A C atom (in CH3Zn; bonded to 3 H and Zn) of reacted ZnMe2 (split into CH3Zn (on Ru) and CH3 (on Ru)) on Ru(0001), with a quarter layer of O in hcp hollows (2×2) (coverage 0.99 per nm²) was studied in r2SCAN ΔSCF on r2SCAN+rVV10 geometries (remark: not checked against measurements; other products may be lower), where its core-level C 1s binding-energy shift (relative to C bonded to 3 H and Zn in gaseous ZnMe2, after adding the adsorbate-free surface's work function) equals -1.50 eV, its initial-state part of the C 1s shift (relative to C bonded to 3 H and Zn in gaseous ZnMe2, after adding the adsorbate-free surface's work function) equals 0.57 eV and its final-state (screening) part of the C 1s shift (relative to C bonded to 3 H and Zn in gaseous ZnMe2, after adding the adsorbate-free surface's work function) equals -2.07 eV.